Calculations on tetragonal silver thioaluminate (AgAlS2) (P4_2/m, No. 84) with WC (remark: doubtful: it relaxed to a cell whose proportions differ from the given one's by over 8%) yield a harmonic mean of the directional hole effective masses of 0.700 m_e, a modulus of rigidity (Hill average) of 6.43 GPa, a Young's modulus (Voigt–Reuss–Hill average) of 17.29 GPa, an elastic tensor component C11 of 27.01 GPa and an elastic tensor component C12 of 11.69 GPa.
Calculations on Al6P4SbAs (C222) with PBEsol+D3(BJ) yield a harmonic mean of the directional hole effective masses of 0.311 m_e.
Calculations on cubic Ca2NbIrO6 (Fm-3m, No. 225) with GGA-PBEsol (remark: doubtful) yield a harmonic mean of the directional hole effective masses of 1.389 m_e.
Calculations on monoclinic SrAg2SnS3Se (P2_1, No. 4) with r²SCAN yield a harmonic mean of the directional hole effective masses of 0.417 m_e, a median energy of optical transitions of 5.294 eV and a configurational energy (P1 ordering taken as zero) of -0.812 meV per atom.
With SG4, we obtain for Rb2SrSn2Te4 (C2/m) (remark: doubtful) a harmonic mean of the directional hole effective masses of 0.549 m_e.
Calculations on monoclinic AgAlSe2O8 (C2/m, No. 12) (under 2 GPa) with HSE (remark: doubtful) yield a harmonic mean of the directional hole effective masses of 4.685 m_e.
With PBEsol+D3(BJ), we obtain for BeMg4Se5 (I-4) a harmonic mean of the directional hole effective masses of 0.464 m_e.
Calculations on trigonal InGa7Se7S (P3m1, No. 156) (+3% (0001) biaxial strain, out-of-plane dimension fixed) with PBEsol+D3(BJ) yield a harmonic mean of the directional hole effective masses of 0.201 m_e.